PW91 gives CoIn2 in C2/c a calculated band-gap energy of 0.00 eV. GGA-PBE predicts that SnSSe in P-6m2 (on the lattice of MoSSe) has a mean density of states in a window of roughly ±0.2 eV centred on EF of 0.447 states/eV per atom. r²SCAN gives hexagonal HfNbN2 in P-6m2, #187 an average volume per atom of 11.1 Å³/atom. GGA-PBEsol predicts that orthorhombic SnRuSe4 in Cmmm, #65 (lattice fixed to that of PbRuSe4) has a mean density of states in a window of roughly ±0.4 eV centred on EF of 0.981 states/eV per atom and a highest spin moment of any atom of 0.001 μB. LDA gives orthorhombic ordered AlP0.5As0.5 in Pmn21, #31 an average volume per atom of 21.3 Å³/atom. GGA-PBE predicts that trigonal WNiP2 in P-3m1, #164 (remark: doubtful) has a mean Fermi speed of 4.927 10⁵ m/s. GGA-PBE predicts that tetragonal InAuO in P4/mmm, #123 has an average volume per atom of 18.2 Å³/atom. MACE-MPA-0 (machine-learned potential) gives tetragonal BaSrHfNbO6 in P42/mmc, #131 an E_f of -3.19 eV atom⁻¹.